DFT results

Mg₃Hg₄Se₂Te₅ in R3m, no. 160, +0.8% uniaxial strain along [0001] by PET-OMat-S (machine-learned potential) -> atomic volume 33.8 Å³ per atom